DFT results

In7GaSe5S3 (space group Pm)
functional: r2SCAN+D3(BJ)
volume per atom: 27.8 Å³ per atom

Ag₂SiSe₃ (space group Cmc2₁, no. 36)
functional: SevenNet-l3i5 (machine-learned potential)
volume per atom: 25.4 Å³ per atom

Pt₂Te₃ (platinum telluride) (space group R3̄c, no. 167), neutral Te self-interstitial, 30-atom cell
functional: r2SCAN
maximum host-atom displacement: 0.226 angstrom

KHS(100) surface (space group Cmcm, no. 63), 9.3 Å film
functional: r2SCAN
ionization potential: 4.76 eV

TiNbCN(100) surface (space group C2/m, no. 12), 8.7 Å film
functional: r2SCAN+rVV10
vacuum work function: 3.24 eV

intermetallic MnAuCuAl (space group F4̄3m, no. 216)
functional: PBEsol
volume per atom: 14.1 Å³ per atom

Ba₅V₅O₁₄ (barium vanadium oxide) (space group P3̄m1, no. 164), Lu at the Ba position (9-fold site), 1 in 5
functional: r2SCAN
remark: doubtful
ΔE_sub: 1.04 eV

dhcp Al (space group P63/mmc), neutral Al vacancy (site 1 of 2), 36-atom cell, from the pure elements
functional: r2SCAN
defect formation enthalpy ΔHf: 0.79 eV

Ag2In2GaSn3 (space group C222)
functional: PBEsol
volume per atom: 22.5 Å³ per atom

intermetallic Pt₃In (space group C2/m, no. 12), Pb at the In position, 1 in 8
functional: r2SCAN+rVV10+SOC
remark: doubtful: it includes the strain energy of another functional's geometry
ΔE_sub: 1.60 eV

Y₆Se₂S₃ (space group C2/m, no. 12), Hf at the Y position (next to 6 S), 1 in 18
functional: mBEEF
DOS within ~0.4 eV of EF: 0.591 states/eV per atom

intermetallic FeCo₄Pt(101̄0) surface (space group P6/mmm, no. 191), 3.5 Å film
functional: HSE06
remark: doubtful: the cells may be in different spin or electronic states, so their differences needn't come from the stated change
net spin moment: 2.00 μB per atom

RbMgRhCl₆ (rubidium magnesium rhodium chloride) (space group P312, no. 149)
functional: HSE06
volume per atom: 28.6 Å³ per atom

Mn₃Si (manganese silicide) (space group Pmmn, no. 59), (100) face, 4.1 Å film
functional: HISS
remark: doubtful
vacuum work function: 4.29 eV

InGa₂Al₂BAs₆ (space group Cm, no. 8)
functional: PET-OMAD-S (machine-learned potential)
incompressibility: 69 GPa

ordered PtS₀.₅Se₀.₇₅Te₀.₇₅ (space group P1, no. 1)
functional: r2SCAN
DOS within ~0.4 eV of EF: 0.284 states/eV per atom